Task: estimate the rev-vdW-DF2 result for a bilayer of α-In2Se3 (fourfold side down) on α-In2Se3 (fourfold side up) midway between AcBbA BcCaB and AcBbA CaAbC stacking (under a vertical pressure of 8 GPa, sites lettered from the bottom, anions in capitals) (remark: not checked against measurements; a layer's own planes slip at some shifts, so it may keep its form only by symmetry; the stacking is a saddle in r2SCAN+rVV10 once the layers' own planes may shear; sensitive to the choice of valence shells).
Answer: energy (enthalpy) relative to AcBbA BcCaB stacking 93.00 meV per unit cell and interlayer spacing between the facing atomic planes 2.453 Å